Computed values

PdTeSe (space group P21/c) (-0.8% uniaxial strain along [010]) was studied in v2-sregTM, where its density of states within about 0.4 eV of the Fermi energy equals 0.507 states/eV per atom.

Within PBEsol, TiCuGa2 (space group C2/m) is found to have a density of states within about 0.4 eV of the Fermi energy of 0.421 states/eV per atom and a maximum zone-centre vibrational frequency of the computational cell of 303.4 1/cm.

Within PBEsol, AgS2 (space group Pa-3) is found to have a density of states within about 0.4 eV of the Fermi energy of 0.455 states/eV per atom, a polycrystalline shear modulus in the Voigt-Reuss-Hill approximation of 20.92 GPa, a VRH-averaged elastic modulus E of 57.31 GPa, a single-crystal elastic constant C11 of 99.14 GPa, a single-crystal elastic constant C12 of 60.55 GPa and a single-crystal elastic constant C44 of 22.08 GPa.

CaCdCu4O6 (space group Pmm2) (biaxially strained by -3% in the (100) plane) was studied in PBEsol, where its density of states within about 0.4 eV of the Fermi energy equals 0.288 states/eV per atom, its E_strained − E_unstrained equals 7.131 meV atom⁻¹ and its mean in-plane stress (negative in compression) equals -3.292 GPa.

Ba3GaO5 (space group I4/mcm) was studied in WC, where its density of states within about 0.4 eV of the Fermi energy equals 1.007 states/eV per atom.

MgCu2Al (space group C2/m) was studied in LDA, where its density of states within about 0.4 eV of the Fermi energy equals 0.235 states/eV per atom.

rock-salt copper monoxide was studied in r²SCAN+D3(BJ), where its density of states within about 0.4 eV of the Fermi energy equals 0.714 states/eV per atom and its maximum zone-centre vibrational frequency of the computational cell equals 464.0 1/cm.

Within r2SCAN, rock-salt vanadium(IV) carbide is found to have a density of states within about 0.4 eV of the Fermi energy of 0.542 states/eV per atom and a maximum zone-centre vibrational frequency of the computational cell of 647.4 1/cm.

ordered In0.5Ga0.5Sb0.75As0.25 (space group P4mm) was studied in HISS, where its density of states within about 0.4 eV of the Fermi energy equals 0.282 states/eV per atom.

Within SOGGA, TiTa2W (space group Immm) is found to have a density of states within about 0.4 eV of the Fermi energy of 1.173 states/eV per atom.

Within r²SCAN+SOC, La3Bi6SbAs2 (space group C2/m) (biaxially strained by +1% in the (010) plane) is found to have a density of states within about 0.4 eV of the Fermi energy of 0.598 states/eV per atom.

TiMo2Ga9 (space group Fmmm) was studied in r2SCAN, where its density of states within about 0.4 eV of the Fermi energy equals 0.371 states/eV per atom.

ordered Ca2SnTe3.5Se0.5 (space group Pm) was studied in SCAN+rVV10 (remark: doubtful), where its density of states within about 0.4 eV of the Fermi energy equals 0.354 states/eV per atom.

HfSSe (space group P3m1) was studied in AM05, where its density of states within about 0.4 eV of the Fermi energy equals 0.262 states/eV per atom.

Within HSE06, Co2FeGa (space group P4/mmm) is found to have a density of states within about 0.4 eV of the Fermi energy of 0.346 states/eV per atom, a spin polarisation of the electronic states near the Fermi level of -37.25 % and a largest on-site spin moment of 3.200 Bohr magnetons.

Within r²SCAN+SOC, BaSr3Ni4Si4 (space group I4mm) is found to have a density of states within about 0.4 eV of the Fermi energy of 0.649 states/eV per atom.

TiMoTe4 (space group Pmmn) was studied in LDA, where its density of states within about 0.4 eV of the Fermi energy equals 0.760 states/eV per atom.

Within r2SCAN, Ta2NbRu6Pt3 (space group C2/m) is found to have a density of states within about 0.4 eV of the Fermi energy of 0.681 states/eV per atom, a maximum zone-centre vibrational frequency of the computational cell of 235.7 1/cm and a mixing enthalpy with respect to P4/mmm NbRu2Pt and P4/mmm TaRu2Pt of -0.081 meV atom⁻¹.

Zr4Al (space group I4/m) was studied in HSE06, where its density of states within about 0.4 eV of the Fermi energy equals 0.911 states/eV per atom.

Within optB88-vdW, ZrTi2N3 (space group R32) is found to have a density of states within about 0.4 eV of the Fermi energy of 0.370 states/eV per atom.

Sn2Te2Se (space group C2/m) was studied in r2SCAN, where its density of states within about 0.4 eV of the Fermi energy equals 0.431 states/eV per atom.

Co4HfGa3 (space group Im-3m) was studied in PBEsol+SOC, where its density of states within about 0.4 eV of the Fermi energy equals 0.666 states/eV per atom, its largest on-site spin moment equals 0.285 Bohr magnetons and its largest magnitude of the atomic orbital moment μ_L equals 0.013 Bohr magnetons.

Within N12, VZr3Ti2N6 (space group P-3m1) (constrained to the HfZr3Ti2N6 lattice) is found to have a density of states within about 0.4 eV of the Fermi energy of 0.531 states/eV per atom.

TiVC (space group I-42d) was studied in r²SCAN+SOC, where its density of states within about 0.4 eV of the Fermi energy equals 0.520 states/eV per atom.